Simulation summary

amorphous In-Zn oxide (In:Zn = 5:1), In atom (bonded to 7 O; to 6 O without the defect; 3.19 Å from the defect) at an O vacancy holding one H (charge -1; as H on metal; the missing O was bonded to 3 In; nearest metals In at 1.9 Å, In at 2.0 Å, In at 2.4 Å, In at 2.7 Å and Zn at 4.0 Å) by HSE06 on r²SCAN geometries (remark: such values missed their lab check, which had only other elements; a learned potential made the glass; the structure isn't a minimum in HSE06; it may ionize in a larger cell; metals trap two of the electrons, and in HSE06 such forms are almost never as stable as charge +1) → ¹¹⁵In NQCC (C_Q) 222 MHz
CH₃NC(CH₃)N/RuAl(100) (Al-terminated) by rev-vdW-DF2 (remark: the program warned about an electronic state) → minimum bond length from adsorbed-species nitrogen to surface aluminum 1.94 Å, longest C-N bond length in the adsorbate 1.46 Å, C-C bond length of the adsorbed species 1.51 Å
amorphous gallium zinc oxide with an atomic Ga:Zn ratio of 1:2, Zn atom (bonded to 4 O; 3.32 Å from the defect) at an O vacancy holding one H (charge -1; as H on metal; the missing O was bonded to 4 Zn; nearest metals Zn at 1.6 Å, Zn at 1.8 Å, Zn at 1.9 Å, Zn at 2.1 Å and Zn at 2.9 Å) by r2SCAN meta-GGA (remark: such values missed their lab check; a learned potential made the glass; it may ionize in a larger cell; metals trap two of the electrons, and in HSE06 such forms are almost never as stable as charge +1; the sign means little, as η is near 1) → ⁶⁷Zn quadrupolar coupling constant C_Q 30.9 MHz, quadrupole asymmetry parameter η 0.90
amorphous indium zinc oxide with an atomic In:Zn ratio of 1:3, O atom (of a hydroxyl; neighbours Zn at 1.96 Å (which has 4 O), In at 2.08 Å (5 O); H at 0.976 Å; 0.98 Å from the defect) at interstitial H (charge -1; as a hydroxyl; nearest metals Zn at 2.4 Å, Zn at 2.4 Å, In at 2.5 Å, In at 2.6 Å and Zn at 3.4 Å) by LAK ΔSCF on r²SCAN geometries (remark: a learned potential made the glass; it may ionize in a larger cell; metals trap two of the electrons, and in HSE06 such forms are almost never as stable as charge +1; without the cell's charged background, about 0.2 eV higher per unit of positive charge) → XPS chemical shift ΔEb of the O 1s level relative to its mean in the defect-free film 0.85 eV
non-polar orthorhombic (Pbcn) HfO2 with Ce on 6.25% of the cation sites, with the dopants filling adjacent cation planes in turn, normal to the polar phase's c axis, stress-free, Hf30Ce2O64 cell by r²SCAN+rVV10 → average Bader charge of Ce 2.44 e, average Bader charge of Hf 2.74 e, average Bader charge of O -1.36 e
HfNiAl (P-62m) by r2SCAN meta-GGA → lattice parameter a 6.835 Å, lattice parameter c 3.433 Å
substrate-free ZrO₂ film 5 cation layers thick, cut parallel to the (101) plane of the tetragonal P42/nmc crystal, both surfaces with 4 × (2 F in place of one O) per 45 Å² cell each, indexed to a 3.6 Å × 3.6 Å × 5.2 Å cell by r²SCAN+rVV10 (remark: not checked against measurements; it may have no barrier to the lower form; only metastable) → surface formation energy (mean of both faces, relative to the crystal and free HF and H2O at 0 K) -0.95 J/m2, E − E_ref (ref.: bulk monoclinic P21/c with isolated HF and H₂O at 0 K) -208.2 meV per cation, surface reaction energy for HF on the bare film, per O swapped for 2 F with H₂O eliminated (negative if downhill) -1.709 eV, relative energy (vs. this slab's lowest-energy structure found) 50 meV per cation, magnitude of the vacuum potential step across the slab 0.00 eV, IE shift vs. bare film (from bulk Ev, avg. of both faces) 0.62 eV
clean (0001) facet of Ru, reaction HfCp2Cl2 → Hf(C5H5)2Cl* + Cl* (HfCp2Cl2 = dichlorobis(cyclopentadienyl)hafnium) at a full inhibitor layer of aniline (bound by aniline → C6H6N* + ½ H2; 1.9 per nm²), less one molecule per cell,, simulation cell cross-section 1.57 nm² by rev-vdW-DF2//r²SCAN+rVV10 (remark: not checked against measurements) → E(adsorbed products) − E(separated reactants) -1.63 eV
anatase phase of TiO₂, C2/c film in (112) orientation, strained -2% along both in-plane directions by DFT (PBEsol) (remark: not checked against measurements) → lowest zone-centre optical mode frequency (24-atom cell, LO–TO splitting neglected) 70 cm-1, highest optical phonon frequency at q = 0 (24-atom cell, no non-analytical correction) 823 cm-1
alpha-quartz SiO2 (P3221), F on O's site next to Sn on Si's site, charge +1 by r2SCAN meta-GGA (remark: such values missed their lab check) → initial-state O 1s BE shift vs. pristine bulk (one atom, 4.2 Å from defect center) 0.55 eV, initial-state Si 2p BE shift vs. pristine bulk (one atom, 4.5 Å from defect center) 1.55 eV, initial-state Si 2p BE shift vs. pristine bulk (one atom, 4.6 Å from defect center) 1.46 eV, initial-state O 1s BE shift vs. pristine bulk (one atom, 5.9 Å from defect center) 1.20 eV
amorphous hydrogenated silicon carbide (a-SiC:H) containing 42 at.% hydrogen (Si₄₀C₄₄H₆₀ model), reaction Si-CH3 + H2O → Si-OH + CH4 of one molecule with one Si-CH3 bond, at one 1.89 Å bond picked for a low product, with the attacked Si bonded to 3 C and 1 Si, and the leaving C to 3 H and 1 Si at angles of 107°, 107° and 119° to the bond by PBE0-D3(BJ) on r²SCAN+rVV10 geometries (remark: the same calculation in r2SCAN+rVV10 missed its lab check on reaction energies; the glass is a bond-switching model) → ΔE_rxn (vs. free molecule + empty glass, by-product removed to the gas phase, negative = favourable) -1.16 eV
pristine GaAs(110), surface As atom (bonded to 3 Ga, and to Hf of the adsorbate; 0.2 Å below the adsorbate-free surface's top heavy atom; one of 2 alike) beside intact adsorbed HfCl4, adsorbed at a surface density of 0.74 × 10¹⁴ per cm² by r²SCAN ΔSCF on r²SCAN+rVV10 geometries (remark: its lab check passed, but had no case like this) → As 3d5/2 relative binding energy (substrate line set to zero) -0.11 eV, initial-state component of the As 3d5/2 binding energy shift with respect to the substrate line -0.24 eV, As 3d5/2 core-level shift from the substrate line (final-state part only) 0.13 eV